Calculated properties

| crystal | symmetry | system | method | isotropic ¹³C hyperfine coupling a [MHz] | axial ¹³C hyperfine coupling b (A∥ = a + 2b) [MHz] | net spin on the atom (in its Voronoi cell) [electrons] |
|---|---|---|---|---|---|---|
| 4H-SiC | - | B–Mg complex (B(Si)–Mg(Si)), 4H polytype, charge +1, spin 1, on the quasi-cubic site of Si and the quasi-cubic site of Si, about C1 symmetry, nucleus: C with 3 Si at 1.85 to 1.87 Å and 1 Mg at 2.21 Å, 3.36 Å from the atom with the most spin | PBEsol on HSE06 geometries | 14.0 | 11.9 | 0.270 |
| C | Fd-3m | B on C's site next to Sn on C's site, charge 0, spin 1/2, about C3v symmetry, nucleus: C with 4 C at 1.52 to 1.55 Å, 5.47 Å from the atom with the most spin, mean of 3 alike | DD-PBE0 on HSE06 geometries | 4.02 | 0.84 | 0.005 |